First-principles data

An In atom (neighbours O at 2.04, 2.07, 2.11, 2.19 and 2.34 Å; nearest metal Ga at 3.31 Å; 2.31 Å from the defect) at an O vacancy (charge +2; the missing O was bonded to 3 In; nearest metals In at 2.3 Å, In at 2.4 Å, In at 2.7 Å, Ga at 3.0 Å and Zn at 3.1 Å) in amorphous 4:2:3 indium-gallium-zinc oxide was studied in LAK on r²SCAN geometries (remark: such values missed their lab check, which had only other elements; a learned potential made the glass; includes a lasting rearrangement of the glass), where its C_Q(¹¹⁵In) equals -358 MHz and its EFG asymmetry parameter η equals 0.43. the transition state of the gas-phase reaction Ru(C2H5)Cp(CO)2 + Si(OH)(NH2)3 → Ru(OSi(NH2)3)Cp(CO)2 + C2H6 (singlet path; second reactant: a molecular model of a silanol on nitride; surface modeled: silicon nitride) was studied in ωB97X-D3(BJ), where its Ru···C separation in the bond undergoing cleavage equals 2.35 Å, its breaking-bond Ru-C MBO equals 0.51, its H···O separation in the bond undergoing cleavage equals 1.35 Å, its breaking-bond H-O MBO equals 0.24, its length of the forming Ru–O bond equals 2.21 Å and its MBO of the forming Ru–O bond equals 0.28. Within HISS, a vacant O site near the interface of amorphous Al2O3 on bixbyite-phase In2O3(001) (1.9 Å into the amorphous Al2O3 from interface 2, at a site bonded to 3 Al, Fermi level at the VBM of bixbyite In2O3, against O2 molecules) (remark: one site in one model; not checked against measurements) is found to have a defect formation energy in charge state +1 of 1.85 eV and a defect formation energy in charge state 0 of 6.44 eV. Within r2SCAN, LaZn2Al2 (I4/mmm) (r2SCAN structure) is found to have a mean Fermi velocity vF of 8.13 ×10⁵ m/s. N occupying the oxygen site in underdense a-InGaZnO4 (ρ = 4.75 g cm⁻³) (at the oxygen site bound to gallium at 1.83 and 1.85 Å and to zinc at 1.90 Å before defect formation) was studied in HSE06 (relaxed in HSE06) (remark: a learned potential made the glass; not checked against measurements, and a related check on crystals missed; one site in one model; includes a lasting rearrangement of the glass), where its U_eff equals 1.11 eV. Cu_6 on clean RuO2(110) (lowest-energy isomer identified, without surface reaction) was studied in RPBE (remark: the same calculation in r2SCAN+rVV10 missed its lab check; the slab's magnetism may be an artefact), where its cluster binding energy per atom vs. separated adatoms on the surface (positive = bound) equals 0.75 eV, its energy to remove one atom from the cluster as an isolated adatom equals 0.58 eV, its ΔE per atom relative to bulk metal equals 0.57 eV, its Eb/n relative to isolated gas-phase atoms (positive = bound) equals 2.47 eV, its E_frag (4 + 2 atoms, fragments adsorbed) equals 0.39 eV and its E_frag (3 + 3 atoms, fragments adsorbed) equals 0.81 eV. the gas-phase dissociative electron attachment e⁻ + AlCl2(NC4H8) → AlCl(NC4H8)⁻ + Cl (ligand: pyrrolidino) was studied in B2GP-PLYP-D3(BJ)//ωB97X-D3(BJ) (remark: not checked against measurements), where its thermochemical threshold at 0 K equals 3.38 eV. Within LDA, HfO2 in the tetragonal P42/nmc phase with 18.8% cerium substitution on the cation sublattice (fully relaxed Hf26Ce6O64 supercell, one special quasi-random structure) (remark: the same calculation in r2SCAN+rVV10 missed its lab check; the tetragonal cell is distorted, and is tetragonal only on average) is found to have an energy referenced to the polar Pca21 structure of 6.3 meV per formula unit. Within r²SCAN+rVV10, an inhibitor layer of acetylacetone (enol) (bound by Hacac → C5H7O2* + ½ H2) on clean TiN(100) (1.78 nm² surface unit cell) (remark: this method missed its lab check on layers' densities and losses; its electronic state is in doubt) is found to have a mean reaction energy of the molecules added between 3.4 and 3.9 per nm² of -0.14 eV. Within r2SCAN, an extra Sn atom in hydrogenated amorphous silicon nitride (SiN:H) with 20% H (charge 0, mean over cells' lowest sites) (remark: this method missed its lab check; the glass is a bond-switching model; the guest binds to a flaw of the glass in some cells) is found to have a distance between Sn and the closest atom of 1.79 Å. Within collision-limit rate theory on ωB97M-V//ωB97X-D3(BJ), the gas-phase ligand exchange MoBr4 + BH3 → MoHBr3 + BH2Br (remark: not checked against measurements; no saddle was found, and the real rate may be far lower) is found to have an upper-bound log₁₀[k∞(100 °C)/(cm³ molec⁻¹ s⁻¹)] of -10.8, an upper-bound log₁₀[k∞(200 °C)/(cm³ molec⁻¹ s⁻¹)] of -10.1, an upper-bound log₁₀[k∞(300 °C)/(cm³ molec⁻¹ s⁻¹)] of -9.7 and an upper-bound log₁₀[k∞(400 °C)/(cm³ molec⁻¹ s⁻¹)] of -9.4. An H on metal at an O vacancy holding one H (charge -1; with two electrons trapped on metals) in amorphous Ga-Zn-O with Ga:Zn = 1:2 was studied in r2SCAN (remark: such values missed their lab check, which had only other elements; a learned potential made the glass; some sites may ionize in a larger cell; some sites include a lasting rearrangement of the glass; most sites are probably less stable than at charge +1), where its mean magnitude of the ²H quadrupolar coupling constant C_Q over 5 sites equals 0.070 MHz, its min. absolute ²H QCC (C_Q, 5 sites) equals 0.050 MHz, its largest absolute ²H quadrupole coupling constant C_Q among 5 sites equals 0.089 MHz and its 1σ dispersion in the magnitude of C_Q (e²qQ/h) for ²H over 5 sites equals 0.018 MHz. AlH(CH3)_ads → Al(CH3)_ads + H_ads on aluminum-terminated Al3Ta(110) was studied in rev-vdW-DF2 (remark: this method puts whole depositions too far uphill), where its energy change of the surface reaction, each species adsorbed on its own equals 0.66 eV. Within r²SCAN+rVV10, the reaction O-H* + GeCl4 → O-GeCl3* + HCl on a-SiO2 with an OH site density of 4.1 sites/nm² (1.45 nm² surface unit cell) (remark: one patch of a glass that a learned potential made; the slab has a lower form) is found to have a transition-state Bader charge of the reacting Ge atom of 2.06 e and a transition-state Bader charge of the reacting Cl atom of -0.68 e. Within HISS, interstitial H near the interface of pseudomorphic Si on Si0.75Ge0.25(001) (8.2 Å deep in Si0.75Ge0.25 from interface 1, bonded to 2 Si in the +1 charge state and to 1 Si in the -1 state) (remark: one site in one model; a metastable level in HSE06; the same calculation in HSE06 missed its lab check) is found to have an energy of the +1/0 transition level relative to the valence-band edge of Si0.75Ge0.25 of 0.99 eV and an energy of the 0/-1 transition level relative to the valence-band edge of Si0.75Ge0.25 of 0.55 eV. gaseous SiH2(CO) (name: carbonyldihydridosilicon) was studied in r²SCAN-D4//ωB97X-D3(BJ) (remark: not checked against measurements), where its vertical ionisation energy (VIE) equals 8.95 eV, its adiabatic ionization potential equals 8.45 eV, its electron affinity E(optimized neutral) − E(optimized anion) equals 0.65 eV and its vertical detachment energy (VDE) of the anion equals 1.39 eV.